Computed values

## ordered Cd₀.₅Mg₀.₅O (#115)
DFT (PBEsol) results
formation energy: -1.81 eV per atom

## ZrHfLaRbO₆ (#8), 1/1 SL
DFT (PBE) results
formation energy: -3.24 eV per atom

## PtMnTeSe (#28), 2/2 SL
DFT (PBEsol) results
formation energy: -0.10 eV per atom

## Cd2SSe (P-4m2)
DFT (PBE) results
formation energy: -0.62 eV per atom

## Zr2GeSiO8 (I-4)
r2SCAN meta-GGA results
remark: doubtful
formation energy: -3.12 eV per atom

## MoS₂ (molybdenum disulphide), free-standing 2D crystal
PBE+D3(BJ) results
formation energy: -0.93 eV per atom

## MgZnCd2Se4 (Pm), 1 + 1 superlattice
MACE-MPA-0+D3(BJ) (machine-learned potential) results
formation energy: -0.76 eV per atom

## Mg2CdZnS4 (C2/m)
MACE-MPA-0+D3(BJ) (machine-learned potential) results
formation energy: -1.08 eV per atom

## VTaC₂ (#187)
SevenNet-l3i5 (machine-learned potential) results
formation energy: -0.18 eV per atom

## WSe2, sheet
r2SCAN+rVV10 results
remark: doubtful: it includes the strain energy of another functional's geometry
formation energy: -0.53 eV per atom

## Sc2AlGaN4 (P4/mmm), 3 + 3 superlattice
DFT (PBE) results
formation energy: -1.12 eV per atom

## ZrCl (zirconium monochloride), free-standing 2D crystal
PET-OMat-S (machine-learned potential) results
remark: doubtful: it includes the strain energy of another functional's geometry
formation energy: -1.44 eV per atom